Simulation summary

When substitutional cobalt on the copper site in HfCuScSe4 (Imma, No. 74) (site fraction 1/4) is calculated with r²SCAN+rVV10, the substitution energy is 0.61 eV. When a (110)-oriented surface of Al2Ni2PtCo (P4mm, No. 99) (6.0 Å thin film) is calculated with PBEsol+DMFT, the largest long-lived d-shell local moment in the paramagnetic state is 0.942 Bohr magnetons, the instantaneous d-shell moment (maximum over sites) is 1.591 Bohr magnetons and the mass enhancement m*/m is 2.006. We ran HSE06 on substitutional cobalt on the iron site (next to 4 Fe, 3 Ni and 5 Pt) in Ni4Pt4Fe5 (P-1, No. 2) (site fraction 1/10) (remark: doubtful: it includes the strain energy of another functional's geometry) and found that its substitution energy is -0.01 eV. When a neutral indium-site vacancy (next to 1 In and 3 Se) in GaInSe2 (P-6m2, No. 187) (48-atom cell, μi = μi(pure element)) is calculated with rVV10 (remark: doubtful), the ΔEf is 2.29 eV. We ran PBEsol on Ba2ZrTaO6 (Fm-3m) and found that its electronic DOS in a window of about ±0.4 eV centered on the Fermi energy is 0.192 states/eV per atom, its modulus of rigidity (Hill average) is 93.44 GPa, its Hill-averaged Young's modulus is 238.6 GPa, its mixing energy relative to BaTaO3 and BaZrO3 in the Pm-3m structure is -5.812 meV per atom, its Poisson's ratio from the Hill-averaged bulk and shear moduli is 0.277 and its polycrystalline longitudinal elastic wave velocity vl is 6.314 km s⁻¹. We ran vdW-DF-cx on a (001)-oriented surface of MoTa2O6 (P42/mnm, No. 136) (8.5 Å thin film) and found that its work function is 3.55 eV. We ran PBEsol on AuPt (P63/mmc, No. 194) and found that its electronic DOS in a window of about ±0.4 eV centered on the Fermi energy is 0.722 states/eV per atom. We ran HSE06 on Pd4Rh (R-3m, No. 166) and found that its electronic DOS in a window of about ±0.4 eV centered on the Fermi energy is 1.160 states/eV per atom. We ran HSEsol on ScCu3Ga2 (P63/mmc) and found that its electronic DOS in a window of about ±0.4 eV centered on the Fermi energy is 0.292 states/eV per atom. When the (001) surface of Ir2NiO6 (P42/mnm) (4.6 Å film) is calculated with BEEF-vdW (remark: doubtful), the work function is 5.39 eV. We ran HSE06 on a (11-20)-oriented surface of Ti2HfC2 (R-3m, No. 166) (9.4 Å thin film) (remark: doubtful: it includes the strain energy of another functional's geometry) and found that its surface energy σ is 2.97 J/m^2. We ran WC on Si3CO8 (C2) (remark: doubtful: it includes the strain energy of another functional's geometry) and found that its formation enthalpy is -2.25 eV/atom. When substitutional phosphorus on the tellurium site (site 6 of 7) in TiZr3SeTe7 (P3m1, No. 156) (site fraction 1/21) is calculated with rVV10, the electronic DOS in a window of about ±0.4 eV centered on the Fermi energy is 0.443 states/eV per atom. We ran v2-sregTM on Au3Pt (R-3m, No. 166) and found that its electronic DOS in a window of about ±0.2 eV centered on the Fermi energy is 0.371 states/eV per atom and its average Fermi velocity is 9.093 10⁵ m/s. We ran PBEsol on a neutral oxygen-site vacancy (next to 2 Fe and 2 Zr) in ZrFe2O5 (Cmcm, No. 63) (48-atom cell, μi = μi(pure element)) (remark: doubtful) and found that its ΔEf is 4.73 eV. When substitutional boron on the carbon site (next to 3 Hf, 1 Nb and 2 V) in NbHf2VC4 (P-1, No. 2) (site fraction 1/16) is calculated with r²SCAN+SOC, the electronic DOS in a window of about ±0.4 eV centered on the Fermi energy is 0.365 states/eV per atom.